DFT results

We ran MACE-MPA-0 (machine-learned potential) on In5GaN6 (Pmm2) and found that its ΔHf is -0.02 eV/atom. When GeC (P3m1) is calculated with revTPSS (remark: doubtful: it includes the strain energy of another functional's geometry), the ΔHf is 0.28 eV/atom. We ran DFT (LDA) on Fe5Ni3 (Im-3m) (remark: doubtful: it includes the strain energy of another functional's geometry) and found that its ΔHf is 0.18 eV/atom. We ran DFT-PBEsol on a sheet of V3SnS8 and found that its ΔHf is -0.68 eV/atom. When Ta2TiC3 (Immm, No. 71) is calculated with DFT (LDA) (remark: doubtful: it includes the strain energy of another functional's geometry), the ΔHf is -0.79 eV/atom. When Sr3ZrTi2O9 (P4/mmm, No. 123) is calculated with DFT-PBE, the ΔHf is -3.15 eV/atom. We ran vdW-DF-cx on GaAsP2Se6 (R3, No. 146) and found that its ΔHf is -0.09 eV/atom. We ran PBE+D3(BJ) on MoSTe (P-3m1, No. 164) and found that its ΔHf is -0.57 eV/atom. We ran DFT-PBE on Lu2CrAl8 (P4/mmm, No. 123) and found that its ΔHf is -0.27 eV/atom. When Mg3Cu2P2S (P4/mmm, No. 123) is calculated with r2SCAN+D4 (remark: doubtful: it includes the strain energy of another functional's geometry), the ΔHf is -0.67 eV/atom. We ran PET-OMat-S (machine-learned potential) on Fe6CoNi (Amm2, No. 38) and found that its ΔHf is -0.01 eV/atom. We ran DFT (r2SCAN) on TiNbRu2 (P4/mmm, No. 123) and found that its ΔHf is -0.53 eV/atom.